Task: estimate the PBEsol ΔSCF on r2SCAN geometries result for a H_{i} center in 4H-SiC (4H polytype, charge -1, atom: C with 4 Si at 1.86 to 1.90 Å, 2.2 Å from the defect) (remark: such values missed their lab check).
Answer: ΔEB(C 1s) relative to the same site in the perfect lattice -0.57 eV and C 1s core-level binding energy shift relative to the average over C sites in the perfect crystal -0.54 eV

Q: What does DD-RSH-CAM give for P on O's site in bixbyite In2O3 [Ia-3] (remark: a further charge may be stable; this method missed its lab check)?
A: The max. stable charge state q is 5 e and the lower limit of the stable charge states is 0.00 e.

Task: estimate the r²SCAN result for NiAl (CsCl structure) Σ3 (112)[1-10] STGB containing W substituted for Ni (boundary loaded with 1.24 solute atoms per nm²) (remark: not checked against measurements).
Answer: segregation energy relative to the equivalent site in bulk NiAl (negative if bound), most stable site -0.59 eV

Task: estimate the harmonic transition-state theory on RPBE//rev-vdW-DF2 result for the reaction Si2H6* + I* → SiH3SiH2* + HI* on Si-terminated tetragonal MoSi2(112).
Answer: log10 k_fwd (s⁻¹ per site, unit coverages) at 200 °C -1.6, log10 k_fwd (s⁻¹ per site, unit coverages) at 300 °C 0.8, log10 k_fwd (s⁻¹ per site, unit coverages) at 400 °C 2.5 and 300 °C reverse rate constant per site at unit coverages, log10(k/s⁻¹) 6.2

Task: estimate the PBE0-D3(BJ)//ωB97X-D3(BJ) result for the gas-phase dissociation GaMe2(AsH3) → GaMe(AsH3) + CH3 (remark: not checked against measurements).
Answer: bond dissociation energy at 0 K 1.59 eV

Q: What does r2SCAN+rVV10//rev-vdW-DF2 give for splitting of molecularly adsorbed P2 into 2 P adatoms on Ni/Si-terminated NiSi(111) (remark: the same calculation in rev-vdW-DF2 missed its lab check)?
A: The barrier height from the adsorbed reactant to the transition state is 0.41 eV.

Q: What does r2SCAN+rVV10 give for the reaction SiH3(g) + H* → SiH4(g) (abstraction by a radical) at a surface Si atom on H/Si(110) (cell cross-section 1.25 nm² parallel to the surface) (remark: the surface has already gained unpaired spins)?
A: The ZPE contribution to the adsorption energy of the precursor state before reaction is 0.07 eV.

Task: estimate the PBEsol on r2SCAN+rVV10 geometries result for a polar o-phase (Pca21) Hf0.5Zr0.5O2 (010) film with 6 layers of metal ions and vacuum on both sides (spontaneous polarization along c, Hf and Zr on alternating atomic planes, substitutional NH on O sites at 2 per 27 Å² of each surface) (remark: not checked against measurements; sensitive to the arrangement of H).
Answer: magnitude of the vacuum-level offset between the two faces 0.00 eV

Q: What does transition-state theory on r2SCAN+rVV10 give for the reaction Ti(NMe2)4 → C8H23N4Ti* + H* (by C-H scission; Ti(NMe2)4 = tetrakis(dimethylamido)titanium) on clean Co(0001) (10 Pa gas pressure, 0.84 nm² cell) (remark: this method missed its lab check on sticking probabilities; crowded by its periodic images; with estimated vibrations)?
A: The Arrhenius activation energy referenced to the adsorbed state at 250 °C is 0.46 eV, the log10 of the prefactor of the reaction from the adsorbed state in s⁻¹ at 250 °C is 12.7, the log10 of the forward rate constant from the adsorbed state (s⁻¹) at 250 °C is 8.2, the log10(k_−1/s⁻¹) for the reverse step at 250 °C is 4.6 and the log10 γ (γ = reaction probability per collision) at 250 °C is 0.0.

Task: estimate the rev-vdW-DF2//r2SCAN+rVV10 result for the etch reaction Rh(s) + Hacac(g) → Rh(acac)(g) + 0.5 H2(g) of Rh bulk crystal [Fm-3m] (remark: only r2SCAN+rVV10 has a lab check's verdict; another spin state is close in energy).
Answer: ΔE_rxn per atom removed (overall reaction) 4.06 eV

Task: estimate the r²SCAN result for O-site N in amorphous In-Ga mixed oxide ([In]:[Ga] = 3:1) (O site, original bond lengths 2.01 Å (Ga) and 2.07, 2.08, 2.28 Å (In)) (remark: a learned potential made the glass; not checked against measurements, and a related check on crystals missed; a single hole may be bound too weakly; one site in one model).
Answer: effective U of the defect -0.46 eV

Q: What does r2SCAN + SOC + Boltzmann transport with a constant relaxation time give for Rh7B3 [P6_3mc] (r2SCAN-relaxed structure) (remark: the same calculation in r2SCAN missed its lab check on Hall coefficients for a constant mean free path)?
A: The low-field ordinary Hall constant at 295 K for a field applied along the a direction (positive if hole-like) is -0.411 ×10⁻¹⁰ m³/C, the ordinary part of the weak-field Hall coefficient at 295 K for H//c (RH < 0 if electron-like) is 3.17 ×10⁻¹⁰ m³/C and the orientation-averaged normal Hall coefficient at 295 K (low field, negative for n-type conduction) is 0.781 ×10⁻¹⁰ m³/C.

Task: estimate the transition-state theory on optB88-vdW//r2SCAN+rVV10 result for the reaction Mo(CO)6 → Mo(CO)5* + CO at a full inhibitor layer of hexanethiol (bound by HexSH + OH* → C6H13S* + H2O; 4.5 per nm²), less one molecule per cell, on amorphous Al2O3 surface with an OH density of 7.2 nm⁻² (10 Pa gas pressure, 1.11 nm² cell) (remark: not checked against measurements; from a constrained structure, not a true saddle; one patch of a glass that a learned potential made; the slab has a lower form; with estimated vibrations).
Answer: log10(r_net / s⁻¹) per site at 150 °C, competing reactions neglected -25.4, log10(r_net / s⁻¹) per site at 250 °C, competing reactions neglected -20.6 and log10(r_net / s⁻¹) per site at 350 °C, competing reactions neglected -17.4

Task: estimate the r2SCAN on HSE06 geometries result for a Fe_{Sn} center in rutile SnO2 [P4_2/mnm] (charge -1, spin 5/2, about D2h symmetry, nucleus: Sn with 6 O at 2.06 to 2.07 Å, 5.86 Å from the atom with the most spin, mean of 4 alike) (remark: the isotropic part lacks core polarization).
Answer: isotropic component of the tin-119 hyperfine tensor 0.80 MHz and anisotropic ¹¹⁹Sn hyperfine coupling constant b (A∥ = a + 2b) -0.14 MHz

Task: estimate the r2SCAN with semicore states result for an O atom (bonded to 2 In and 2 Zn at 1.90 to 2.28 Å) (the lower in coupling of 2 such) in a-InGaZnO4 obtained at a quenching rate of 270 K ps⁻¹ (no defects, quench #6) (remark: such values missed their lab check; a learned potential made the glass).
Answer: nuclear quadrupole coupling constant C_Q of ¹⁷O -3.83 MHz

Task: estimate the HSE06 result for a C_{i} center in alpha-quartz SiO2 [P3_221] (total magnetization (μB): 1 for q = -1, 0 for q = -2) (remark: such barriers missed their lab check, and real ones can be far lower).
Answer: classical thermal barrier for electron capture from the 1D configuration-coordinate model, starting charge state -1 0.04 eV and Marcus-theory energy barrier to electron capture, initial charge -1 0.03 eV

Task: estimate the RPBE//rev-vdW-DF2 result for decomposition of adsorbed TiH(NH)F to adsorbed TiHF and adsorbed NH on N/Ti-terminated TiN(100) (remark: this method puts whole depositions too far uphill).
Answer: reaction energy relative to isolated adsorbed species, without coadsorbate interactions 2.01 eV

Task: estimate the RPBE result for Cl substituting for Si at the (112)[1-10] symmetric tilt grain boundary in C11b WSi2 (one solute atom per 0.82 nm²) (remark: not checked against measurements; the solute relaxes over 1 Å off that site).
Answer: lowest segregation energy, referenced to a substitutional site in bulk WSi2 (negative values favour segregation) -2.02 eV

Q: What does TASK on r2SCAN geometries give for B-doped Si (Fd-3m, 3.9×10²⁰ cm⁻³, 0.781 at.% substitutional B) (periodically repeated neutral dopants, lattice constants fixed at the undoped r2SCAN values, no SOC) (remark: not checked against measurements)?
A: The p/NA is 1.

Task: estimate the optB88-vdW//r2SCAN+rVV10 result for the reaction Ta(NMe2)5 → Ta(NMe2)4* + NMe2* (Ta(NMe2)5 = pentakis(dimethylamido)tantalum) at a full inhibitor layer of acetic acid (bound by AcOH → C2H3O2* + ½ H2; 7.6 per nm²), less one molecule per cell, on clean Ru(0001) (cell footprint 1.57 nm²) (remark: not checked against measurements; a surface atom is drawn up, over an unknown barrier; from a constrained structure, not a true saddle).
Answer: apparent activation energy relative to the separated reactants 5.99 eV, activation barrier relative to the adsorbed state 6.79 eV and shift of the transition-state energy by the inhibitor, inhibited less uninhibited surface, each at its best site 7.53 eV

Q: What does optB88-vdW//r2SCAN+rVV10 give for the reaction O-H* + HfCp2Me2 → O-Hf(C5H5)Me2* + CpH (HfCp2Me2 = bis(cyclopentadienyl)dimethylhafnium) at a full inhibitor layer of bis(dimethylamino)dimethylsilane (bound by SiMe2(NMe2)2 + H* → SiC4H12N* + C2H7N; 1.7 per nm²), less one molecule per cell, on amorphous HfO2 surface with an OH density of 6.7 nm⁻² (cell footprint 1.19 nm²) (remark: not checked against measurements; one patch of a glass that a learned potential made)?
A: The reaction energy from the separated reactants to the separated products is -0.60 eV.

Q: What does rev-vdW-DF2 give for CH3CO adsorbed on Pt(111) (remark: this method missed its lab check)?
A: The formation energy relative to CH4(g), H2O(g) and H2(g) is 1.54 eV.

Q: What does rev-vdW-DF2 give for SiHF3(ads) on Mo(110) (remark: some starts fell apart, so it may be short-lived)?
A: The ΔZPE of adsorption is 0.01 eV, the Bader net charge Q_ads is -0.10 e, the adsorption-induced work function shift Δφ for a surface area of 1.12 nm² per adsorbate is -0.10 eV and the top harmonic vibrational frequency of the adsorbed species is 2284 1/cm.

Task: estimate the LDA result for polar orthorhombic (Pca21) ZrO2 ((111)-oriented film under +1% epitaxial (biaxial) strain, coherent switching by the shift-across (SA) path through Pbcm) (remark: the same calculation in r2SCAN+rVV10 missed its lab check; real films switch at far lower fields).
Answer: intrinsic coercive field from the maximum slope of the switching path, forward 15.2 MV/cm and intrinsic coercive field for backward switching, from the steepest slope of the energy path 15.3 MV/cm

Q: What does r2SCAN + defect scattering theory give for a P_{Si} center in TiSi [Pnma] (remark: not checked against measurements; only the initial slope, as a whole at.% may add far less; may not be converged with the cell's size)?
A: The Δρ0,avg/c in the dilute limit is 4.20 μΩ cm per at.%, the a-axis residual resistivity per atomic percent in the dilute limit is 4.34 μΩ cm per at.%, the b-axis residual resistivity per atomic percent in the dilute limit is 4.22 μΩ cm per at.% and the residual resistivity increase per at.% of defects along [001], dilute limit is 4.04 μΩ cm per at.%.

Q: What does binary-encounter-Bethe (BEB) theory on Hartree-Fock orbitals with an ωB97M-V threshold give for gaseous In(O)H (name: hydridooxoindium) (remark: not checked against measurements)?
A: The electron-impact total ionization cross section (TICS) at 70 eV is 6.73 Å², the electron-impact total ionization cross section (TICS) at 100 eV is 6.68 Å², the electron-impact total ionization cross section (TICS) at 200 eV is 5.60 Å², the electron-impact total ionization cross section (TICS) at 500 eV is 3.50 Å² and the electron-impact total ionization cross section (TICS) at 1000 eV is 2.19 Å².

Q: What does rev-vdW-DF2 give for Ir(acac)(CO)2 adsorbed on Al/Ir-terminated IrAl(110) (acac: acetylacetonate) (remark: this method missed its lab check on binding energies)?
A: The harmonic Gibbs free energy of adsorption at 10 Pa and 200 °C is -1.23 eV, the harmonic Gibbs free energy of adsorption at 10 Pa and 300 °C is -0.93 eV and the harmonic Gibbs free energy of adsorption at 10 Pa and 400 °C is -0.63 eV.

Q: What does r2SCAN on r2SCAN+rVV10 geometries give for the reaction Si-H + HF → Si-F + H2 of one molecule with one Si-H bond in amorphous Si44N62H26 (a model of SiN:H at 20 at.% H concentration) (for a single site chosen for its low-energy product, bond length 1.49 Å, the Si under attack bound to 1 H and 3 N and the departing H to 1 Si) (remark: barely checked against measurements; the glass is a bond-switching model; probably about 0.2 eV too low, to judge by coupled cluster on molecules)?
A: The relative TS energy ΔETS (w.r.t. the gas-phase reactant and guest-free glass) is 1.02 eV and the E_act with respect to the molecule's most favorable state next to the bond is 1.01 eV.

Q: What does PBEsol give for layered hexagonal (held flat) GaN with La on 8.33% of the cation sites (stress-free, one quasi-random Ga44La4N48 cell) (remark: not checked against measurements)?
A: The total energy relative to the wurtzite structure is 406.9 meV per formula unit.

Task: estimate the LAK on r2SCAN geometries result for an In atom (bonded to 6 O; 2.58 Å from the defect) at interstitial H (charge -1; as a hydroxyl; nearest metals In at 2.4 Å, In at 2.6 Å, In at 2.7 Å, In at 2.8 Å and Ga at 3.1 Å) in amorphous InGaO_x (In/Ga = 2/1) (remark: such values missed their lab check, which had only other elements; a learned potential made the glass; metals trap two of the electrons, and in HSE06 such forms are almost never as stable as charge +1).
Answer: ¹¹⁵In nuclear quadrupole coupling constant (C_Q) 232 MHz

Q: What does LDA give for polar orthorhombic (Pca21) HfO2 with Al on 6.25% of the cation sites and compensating vacancies on 1.56% of the O sites ((001) thin film, in-plane biaxial strain +1%, one Hf30Al2O63 quasirandom supercell, homogeneous ferroelectric switching with the path passing through the tetragonal polymorph) (remark: not checked against measurements; the tetragonal structure is no minimum here, so the path may pass by others)?
A: The ΔEsw (switching barrier) is 54.8 meV per formula unit, the relative energy of the reversed state (initial state = 0, dopants not redistributed) is 35.5 meV per formula unit and the spontaneous polarisation along c, taken as half the switched charge is 45.2 μC/cm².

Task: estimate the HSE06 on r2SCAN+rVV10 geometries result for As_N at the 180° (21-30) domain wall in wurtzite AlN (kinked IDB*, kink spacing 2½ cells, migrating by kink motion, charge state 0, one defect per 82 Å² of wall) (remark: not checked against measurements).
Answer: energy barrier for the domain wall to step through the defect in the easier direction 0.791 eV, activation energy of the single wall step that crosses the defect, taken in the harder direction 0.813 eV, highest overall energy barrier for domain-wall motion past the defect in the easier direction 1.241 eV, overall energy barrier for the domain wall to pass the defect, harder direction 1.289 eV and DW migration barrier, defect-free, same wall area 1.011 eV